DFT results

cubic GaSb (space group F-43m, No. 216), primary Sb recoil, bonded to 4 Ga, 144-atom cell at 0 K, kicked about 3° off [110], 33° from pointing at a bonded neighbour, on a line that passes 0.2 Å from the Sb atom 4.3 Å ahead by r2SCAN molecular dynamics → maximum kinetic energy of any atom other than the PKA at a recoil energy of 17.2 eV 4.5 eV